{"compound": "PtSiZr", "space_group": "P6_3mc", "system": "(10-10) facet, 10.9 Å film", "method": "PET-MAD-S 1.6 (machine-learned potential)", "remark": "doubtful: the cells may differ in a second way, such as a distortion that only some of them made, so their differences needn't come from the stated change", "surface energy γ [J/m2]": 1.96}